Computed values

Ti4Sn2CP [P-3m1]
functional: DFT (r2SCAN)
density of states within about 0.4 eV of the Fermi energy: 0.576 states/eV per atom

NiMoSrP2 [I-4m2]
functional: MS-B86bl
density of states within about 0.4 eV of the Fermi energy: 0.485 states/eV per atom